{"compound": "Cr3Ru4V", "space_group": "Im-3m, cubic", "method": "LDA", "magnetic moment [μB per atom]": 0.70}
{"compound": "N4Ti4V", "space_group": "I4/m, tetragonal", "system": "(001) surface plane, 6.3 Å thick layer", "method": "LDA", "magnetic moment [μB per atom]": 0.00}
{"compound": "NiTi4Zn", "space_group": "P4/mmm, tetragonal", "system": "(110) surface plane, 6.3 Å thick layer", "method": "r²SCAN+rVV10", "magnetic moment [μB per atom]": 0.51}
{"compound": "Co5CrGa4", "space_group": "P4/mmm, tetragonal", "system": "(110) surface plane, 8.0 Å thick layer", "method": "HSE06", "magnetic moment [μB per atom]": 0.89}